{"compound": "cubic Cr4AlTe8", "space_group": "#216", "system": "(001) surface, 16.6 Å thick film", "method": "DFT-PBEsol", "electronic density of states near the Fermi level (within about 0.2 eV) [states/eV per atom]": 0.260, "spin polarization P close to the Fermi level [%]": 81.72, "maximum site-projected spin moment [Bohr magnetons]": 2.934}
{"compound": "orthorhombic Co3Si", "space_group": "#63", "system": "(100) surface, 9.3 Å thick film", "method": "DFT-HSE06", "remark": "doubtful: the cells may be in different spin or electronic states, so their differences needn't come from the stated change", "electronic density of states near the Fermi level (within about 0.2 eV) [states/eV per atom]": 0.183, "spin polarization P close to the Fermi level [%]": 69.42, "maximum site-projected spin moment [Bohr magnetons]": 1.815}
{"compound": "rhombohedral Sr4S3", "space_group": "#166", "system": "(10-11) surface, 10.9 Å thick film", "method": "MS0", "electronic density of states near the Fermi level (within about 0.2 eV) [states/eV per atom]": 0.266}
{"compound": "monoclinic ScIrGa2", "space_group": "#11", "system": "(001) surface, 14.4 Å thick film", "method": "DFT-HSE06", "electronic density of states near the Fermi level (within about 0.2 eV) [states/eV per atom]": 0.403}